Computed values

When LuNiCd3 (Pm-3m) is calculated with DFT-PBE, the largest local magnetic moment (spin contribution) is 0.000 Bohr magnetons.